DFT results

crystal; space group; functional; DOS near E_F (about ±0.4 eV) [states/eV per atom]
TaZr2Ru4Ge2Si2; Immm; r2SCAN-L; 0.554